| Compound | Space group | Method | Result |
|---|---|---|---|
| LiScAl2 | Fm-3m | GGA-PBE | average volume per atom 17.9 Å³ per atom |
| CsSeH | I4/m | r²SCAN | average volume per atom 28.9 Å³ per atom |
| Mn3Rh | Pmma | r²SCAN | net magnetic moment μ 0.00 Bohr magnetons per atom |
| ThZnGa2 | Cmcm | r²SCAN | ΔHf -0.58 eV/atom |